Simulation summary

a single Hf adatom at a B step (with a triangular microfacet) of Rh(111) | transition-state theory on PBEsol (remark: the same calculation in r2SCAN+rVV10 missed its lab check on barriers) | k_terrace per path for hopping (T = 25 °C): 7.5e+06 s⁻¹ | k_terrace per path for hopping (T = 100 °C): 9e+07 s⁻¹ | k_terrace per path for hopping (T = 250 °C): 1.5e+09 s⁻¹ | k_terrace per path for hopping (T = 400 °C): 7.4e+09 s⁻¹
single Ir adatom at a B-type step on Ir(111) with Ti in every other edge site | transition-state theory on r²SCAN+rVV10 (remark: this method missed its lab check on barriers; the adatom is metastable, as it's lower once it enters or rearranges the surface; the added element's arrangement is assumed) | k_terrace per path for hopping (T = 25 °C): 840000 s⁻¹ | k_terrace per path for hopping (T = 100 °C): 1.7e+07 s⁻¹
one Mn adatom at the A step of Os(0001), the step with a square microfacet | transition-state theory on r²SCAN+rVV10 (remark: this method missed its lab check on barriers; only a scale, as the barrier is under 3 kT) | k_terrace per path for hopping (T = 400 °C): 1.3e+11 s⁻¹
a single W adatom at an A step (with a square microfacet) of Ag(111) | transition-state theory on PBEsol with r²SCAN+rVV10's prefactor (remark: the same calculation in r2SCAN+rVV10 missed its lab check on barriers; the adatom is metastable, as it's lower once it enters or rearranges the surface; only a scale, as the barrier is under 3 kT) | k_terrace per path for hopping (T = 25 °C): 1.3e+11 s⁻¹ | k_terrace per path for hopping (T = 100 °C): 2e+11 s⁻¹ | k_terrace per path for hopping (T = 250 °C): 3.3e+11 s⁻¹ | k_terrace per path for hopping (T = 400 °C): 4.2e+11 s⁻¹
a single Fe adatom at an A step (with a square microfacet) of Ni(111) | transition-state theory on RPBE (remark: the same calculation in r2SCAN+rVV10 missed its lab check on barriers) | k_terrace per path for hopping (T = 25 °C): 8.9e+10 s⁻¹
one adsorbed manganese atom at a step with a triangular microfacet (B type) on the (0001) surface of ruthenium | transition-state theory on RPBE with PBEsol's prefactor (remark: the same calculation in r2SCAN+rVV10 missed its lab check on barriers; only a scale, as the barrier is under 3 kT) | k_terrace per path for hopping (T = 400 °C): 1.6e+11 s⁻¹